Computed values

HfSi2Zr (Amm2, No. 38) was studied in PET-OMAD-S (machine-learned potential) (remark: without LO-TO splitting), where its highest-frequency Γ mode without LO–TO splitting equals 399 cm-1.

Within DFT-HSE06, BiK3O9Ta2 (P-3m1, No. 164) (under biaxial strain of +0.75% in the (0001) plane) is found to have a relative change in the (0001) interplanar spacing of -0.560 %.

Within DFT-HSE06, Lu2S2Te (Immm, No. 71) is found to have a theoretical band gap Eg of 2.5 eV.

BaSr3Pd (Pm-3m) was studied in DFT (LDA), where its lowest zone-center optical phonon frequency (negative if imaginary) equals 40.46 cm-1.

Within DFT-PBEsol, Cr5W3 (P4/mmm, No. 123) (at the lattice parameters of V3Cr5) is found to have a near-Fermi-level density of states (DOS, window half-width ≈ 0.2 eV) of 0.579 states/eV per atom.

Within DFT-PBEsol, BaMgSe2 (Cmcm, No. 63) is found to have a theoretical minimum direct band gap of 1.968 eV.

AgHfSi (P-6m2, No. 187) was studied in RPA@r2SCAN, where its E_form equals -0.2 eV/atom.

GeLiNbOs (F-43m, No. 216) was studied in DFT-r2SCAN, where its lowest zone-center optical phonon frequency (negative if imaginary) equals 184.0 cm-1, its one-third of the trace of the high-frequency dielectric tensor equals 21.97, its static refractive index n(0) averaged over directions equals 4.687 and its birefringence Δn (ne − no) equals 0.000.

Within AM05, CsNaO4Os (I-4, No. 82) (under biaxial strain of -1% in the (100) plane) is found to have a mean atomic volume of 24 Å³/atom.

Cu2GeMgSeTe3 (Cm, No. 8) was studied in DFT-r2SCAN, where its E_form equals -0.4 eV/atom.

PtSiTi (P63mc, No. 186) was studied in DFT-PBEsol, where its aggregate shear-wave velocity VS equals 2.752 km/s and its Debye temperature from elastic constants equals 371.7 K.

O (P42/mnm) was studied in rMGGAC, where its total magnetic moment per atom equals 1.0 Bohr magnetons per atom.

LaLiMgPd2 (I-4m2, No. 119) was studied in PET-OMAD-S (machine-learned potential), where its single-crystal elastic constant C11 equals 48.88 GPa, its single-crystal elastic constant C12 equals 86.06 GPa, its single-crystal elastic constant C13 equals 36.29 GPa, its single-crystal elastic constant C33 equals 124.1 GPa and its single-crystal elastic constant C44 equals 18.85 GPa.

CuInSTe (I212121) was studied in DFT-PBEsol, where its bulk modulus B equals 61 GPa.

TaN (Pm-3m) was studied in DFT-HSE06, where its near-Fermi-level density of states (DOS, window half-width ≈ 0.2 eV) equals 0.592 states/eV per atom.

HfMo2Si2Zr (I4mm, No. 107) was studied in PET-MAD-S 1.6 (machine-learned potential), where its Hill-averaged shear modulus GH equals 63.51 GPa, its VRH-averaged elastic modulus E equals 168.7 GPa, its single-crystal elastic constant C11 equals 213.0 GPa, its single-crystal elastic constant C12 equals 193.1 GPa, its single-crystal elastic constant C13 equals 80.34 GPa and its single-crystal elastic constant C33 equals 342.1 GPa.

Ag2LaLi (R-3m, No. 166) was studied in DFT-PBEsol, where its near-Fermi-level density of states (DOS, window half-width ≈ 0.2 eV) equals 0.694 states/eV per atom, its Fermi-surface average of vF equals 4.333 10⁵ m/s, its Hill-averaged shear modulus GH equals 21.05 GPa, its VRH-averaged elastic modulus E equals 55.86 GPa, its single-crystal elastic constant C11 equals 81.86 GPa and its single-crystal elastic constant C12 equals 37.30 GPa.

Ni4PbSc (Cmmm, No. 65) was studied in DFT-HSE06, where its theoretical band gap Eg equals 0.0 eV.

Hg5Se2Te4Zn (P3m1, No. 156) was studied in DFT-r2SCAN, where its E_form equals -0.3 eV/atom.

Ga2In2SSe3 (Cm, No. 8) was studied in r2SCAN+D3(BJ)-ATM+SOC, where its mean atomic volume equals 26 Å³/atom.

Within optB88-vdW, Cd4S2SeTe (I-4, No. 82) is found to have an electron effective mass of 0.06 m₀.

AsLuO8TaY (I-4m2, No. 119) was studied in DFT-PBEsol, where its mean atomic volume equals 14 Å³/atom.

Within DFT-r2SCAN, LiTi2Ir3 (P4/mmm) is found to have a lowest zone-center optical phonon frequency (negative if imaginary) of 98.27 cm-1.

GaInLi2S3Se (P1, No. 1) was studied in r2SCAN+D3(BJ)-ATM (remark: doubtful: it includes the strain energy of another functional's geometry), where its formation energy referenced to the C2 phases of Li2In2S3Se and Li2Ga2S3Se equals 1.490 meV/atom.